Simulation summary

| Crystal | Case | Theory | Remark | ΔrH(298 K) [eV] |
|---|---|---|---|---|
| reaction Ni(acac)2(g) + SiH3CH3(g) → NiSi(s) + 2 Hacac(g) + 1/5 CH2CCHCCH(g) + 8/5 H2(g) | Hacac: acetylacetone (enol), acac: acetylacetonate | ωB97M(2) with measured sublimation enthalpies and rev-vdW-DF2's formation energy of the solid | the same calculation in ωB97M-V missed its lab check | 0.44 |
| reaction Rh(Me-amd)(CO)2(g) + AlH3(N(CH3)3)(g) → Rh(s) + AlH2(Me-amd)(g) + N(CH3)3(g) + 2 CO(g) + 1/2 H2(g) | Me-amd: N,N'-dimethylacetamidinate | ωB97M-V with measured sublimation enthalpies | this method missed its lab check | -0.77 |